First-principles data

Tl2Mn2SnS6 (C2/m); r2SCAN meta-GGA; electrons per atom (filled shells, Tl 6s): 1.8; band centre from the Fermi level (filled shells, Tl 6s): -5.03 eV; electrons per atom (filled shells, Tl 6p): 1.0; electrons per atom (filled shells, Mn 3d): 5.2; band centre from the Fermi level (filled shells, Mn 3d): -3.55 eV; electrons per atom (filled shells, Sn 5s): 1.2
AgCu5S4 (silver copper sulfide) (Pmmn); r2SCAN meta-GGA; mean Bader basin volume (Ag): 19.6 Å³; mean Bader basin volume (Cu): 13.7 Å³; mean Bader basin volume (S): 21.9 Å³
Mg2GeO4 (magnesium orthogermanate) (Fd-3m); r2SCAN meta-GGA; shear modulus: 109 GPa; Young's modulus: 271 GPa; Poisson ratio: 0.24; density: 4.39 g/cm³; hydrostatic bulk modulus: 177 GPa; universal anisotropy index: 0.15; vs experimental value: shear modulus = 110 GPa (spinel, single crystal, 298 K), density = 4.389 g/cm³ (spinel, single crystal, 298 K), bulk modulus = 179 GPa (spinel, single crystal, 298 K, adiabatic)
Ba7Ca5 (C2/m); r2SCAN meta-GGA; nearest neighbours (Ca–Ca): 3.93 Å; nearest neighbours (Ba–Ca): 4.11 Å; nearest neighbours (Ba–Ba): 4.16 Å
Cl12GePu7 (R-3); r²SCAN+U; net magnetic moment: 2.00 μB/atom
AlIn2Ir2PdZr3 (Amm2); r2SCAN meta-GGA; field gradient Vzz (Pd): 8.18 ×10²¹ V/m²; field gradient's asymmetry (Pd): 0.07; quadrupole coupling size (Pd): 131 MHz; highest NQR line (Pd): 39.1 MHz; field gradient Vzz (In): 9.17 ×10²¹ V/m²; field gradient's asymmetry (In): 0.40
Sc-Pd-Al compound Sc6PdAl5 (Cmmm); r2SCAN meta-GGA; unscreened plasma energy of free electrons: 2.66 eV; least unscreened plasma energy over polarisations: 2.08 eV; lowest plasmon: 14.07 eV; plasmonic quality −ε1/ε2 at 633 nm: 0.01; sunlight absorbed by an opaque piece: 45 %; daylight through a 10 nm film: 23 %
Mn2ZnC (manganese zinc carbide) (P63/mmc); r2SCAN meta-GGA; states at the Fermi level: 0.35 per eV per atom